Calculated properties

When a Ta dopant on a Hf site in m-hafnium dioxide (charge +1, atom: O with 1 Ta at 1.94 Å and 2 Hf at 2.12 to 2.20 Å, 1.9 Å from the defect) is calculated with PBEsol ΔSCF on r²SCAN geometries (remark: such values missed their lab check), the O 1s binding energy shift with respect to the corresponding site in the pristine bulk is 0.62 eV and the ΔEB(O 1s) relative to the perfect-crystal O site average is 0.38 eV.
When MoCl5 adsorbed on a full inhibitor layer of N,N-dimethylaniline (bound by PhNMe2 → C8H10N* + ½ H2; 2.0 per nm²), less one molecule per cell, on bare Mo(110) (1.54 nm² cell) is calculated with transition-state theory on r²SCAN+rVV10 (remark: not checked against measurements; with estimated vibrations), the Arrhenius activation energy of molecular desorption at 400 °C is 6.63 eV, the log10(A_des / s⁻¹) for molecular desorption at 400 °C is 18.1, the lg(k_des/s⁻¹), molecular desorption, T = 250 °C is -45.9, the lg(k_des/s⁻¹), molecular desorption, T = 400 °C is -31.6 and the lg(k_des/s⁻¹), molecular desorption, T = 550 °C is -22.6.